Computed values

GGA-PBEsol gives K2CdSiSe4 (space group I-42m) a bulk elastic modulus of 24 GPa.